Calculated properties

r2SCAN meta-GGA run on TiFeCoNi (Pmmm, no. 47) finished: states at the Fermi level per eV per atom of its element (Ti 3d) = 0.42, states at the Fermi level per eV per atom of its element (Fe 3d) = 0.73, states at the Fermi level per eV per atom of its element (Co 3d) = 0.48, states at the Fermi level per eV per atom of its element (Ni 3d) = 0.27
r2SCAN meta-GGA run on BaAu2Al2 (I4/mmm, no. 139) finished: states at the Fermi level per eV per atom of its element (Ba 5d) = 0.63, states at the Fermi level per eV per atom of its element (Au 5d) = 0.099, states at the Fermi level per eV per atom of its element (Al 3p) = 0.64
r2SCAN meta-GGA run on Sr2MgAu4Zn3 (P-4m2, no. 115) finished: states at the Fermi level per eV per atom of its element (Sr 4d) = 0.55, states at the Fermi level per eV per atom of its element (Au 5d) = 0.051, states at the Fermi level per eV per atom of its element (Zn 3d) = 0.005
r2SCAN meta-GGA run on Zr4Ru5Sn (P4/mmm, no. 123) finished: states at the Fermi level per eV per atom of its element (Zr 4d) = 0.16, states at the Fermi level per eV per atom of its element (Ru 4d) = 0.18, states at the Fermi level per eV per atom of its element (Sn 5s) = 0.005, states at the Fermi level per eV per atom of its element (Sn 5p) = 0.075
r2SCAN meta-GGA run on Ba2ScCmO6 (Fm-3m) finished: states at the Fermi level per eV per atom of its element (Ba 5d) = 0.002, states at the Fermi level per eV per atom of its element (Sc 3d) = 0.081, states at the Fermi level per eV per atom of its element (Cm 6d) = 0.008, states at the Fermi level per eV per atom of its element (Cm 5f) = 0.97, states at the Fermi level per eV per atom of its element (O 2p) = 0.21
r2SCAN meta-GGA run on Y6MgRh2 (Immm, no. 71) finished: states at the Fermi level per eV per atom of its element (Y 4d) = 1.11, states at the Fermi level per eV per atom of its element (Rh 4d) = 0.25
r2SCAN meta-GGA run on Y2Ni2Se (R-3m, no. 166) finished: states at the Fermi level per eV per atom of its element (Y 4d) = 0.41, states at the Fermi level per eV per atom of its element (Ni 3d) = 0.79, states at the Fermi level per eV per atom of its element (Se 4p) = 0.048
r2SCAN meta-GGA run on Ca3PdZn (P2_1/m, no. 11) finished: states at the Fermi level per eV per atom of its element (Ca 3d) = 0.52, states at the Fermi level per eV per atom of its element (Pd 4d) = 0.072, states at the Fermi level per eV per atom of its element (Zn 3d) = 0.008
r2SCAN meta-GGA run on La6Cu2C (P21/c) finished: states at the Fermi level per eV per atom of its element (La 5d) = 0.93, states at the Fermi level per eV per atom of its element (La 4f) = 0.085, states at the Fermi level per eV per atom of its element (Cu 3d) = 0.076, states at the Fermi level per eV per atom of its element (C 2p) = 0.21
r2SCAN meta-GGA run on Ti4SbAs2P (P-3m1, no. 164) finished: states at the Fermi level per eV per atom of its element (Ti 3d) = 1.07, states at the Fermi level per eV per atom of its element (Sb 5s) = 0.004, states at the Fermi level per eV per atom of its element (Sb 5p) = 0.11, states at the Fermi level per eV per atom of its element (As 4s) = 0.006, states at the Fermi level per eV per atom of its element (As 4p) = 0.062, states at the Fermi level per eV per atom of its element (P 3p) = 0.043
r2SCAN meta-GGA run on BaBi(CO3)2 (C2/c, no. 15) finished: states at the Fermi level per eV per atom of its element (Ba 5d) = 0.001, states at the Fermi level per eV per atom of its element (Bi 6s) = 0.007, states at the Fermi level per eV per atom of its element (Bi 6p) = 0.16, states at the Fermi level per eV per atom of its element (C 2p) = 0.001, states at the Fermi level per eV per atom of its element (O 2p) = 0.003
r2SCAN+U run on Ba3Fe3O8 (Amm2) finished: states at the Fermi level per eV per atom of its element (Ba 5d) = 0.008, states at the Fermi level per eV per atom of its element (Fe 3d) = 0.063, states at the Fermi level per eV per atom of its element (O 2p) = 0.071